Simulation summary

[r²SCAN ΔSCF] diamond cubic Si (Fd-3m), Bi on Si's site next to C on Si's site, charge -1, atom: Bi with 3 Si at 2.65 to 2.66 Å and 1 C at 2.81 Å, part of the defect (remark: such values missed their lab check, which had only other elements; one k-point can split like atoms by about 0.3 eV; the frozen core may make Bi's shifts too large): Bi 4f core-level shift with respect to Bi_Si in the +1 charge state = -1.31 eV, Bi 4f initial-state CLS vs. Bi_Si (q = +1) = -1.21 eV, core-hole screening contribution to the Bi 4f binding-energy shift with respect to substitutional Bi_Si with charge +1 = -0.10 eV